DFT results

gaseous VCl3(OSiMe3), name: trichloro(trimethylsiloxo)vanadium
functional: ωB97X-D3(BJ)
maximum Hirshfeld spin population ρ<sub>s</sub>(Cl): 0.04
OSiMe3 Hirshfeld spin population: -0.01